Formula; Case; Method; Remark; Result
SiF4(ads) on the mixed Ni–Si termination of NiSi(010) (unit cell edges b < a < c); -; r²SCAN+rVV10//rev-vdW-DF2; the same calculation in rev-vdW-DF2 missed its lab check; "adsorption energy (negative if bound) -0.27 eV; formation energy (against HF(g), SiH4(g) and H2(g)) -5.80 eV"
Hf(NMe2)4 adsorbed on chlorinated monoclinic HfO2(-111), with 2.3 terminal Cl and 6.9 bridging Cl per nm²; coverage 0.76 × 10¹⁴ cm⁻², molecular state; RPA@PBEsol//r²SCAN+rVV10; not checked against measurements; adsorption energy (negative if bound) -0.44 eV
EtOH adsorbed on bare monoclinic ZrO2(-111); coverage 0.75 × 10¹⁴ cm⁻², molecular state; RPA+rSE@PBEsol//r²SCAN+rVV10; not checked against measurements; adsorption energy (negative if bound) -1.48 eV
CH3CH2CH3* on Si-terminated IrSi(011) (setting with b < a < c); -; RPBE//rev-vdW-DF2; the same calculation in rev-vdW-DF2 missed its lab check; "adsorption energy (negative if bound) 0.20 eV; formation energy (against CH4(g) and H2(g)) 1.80 eV"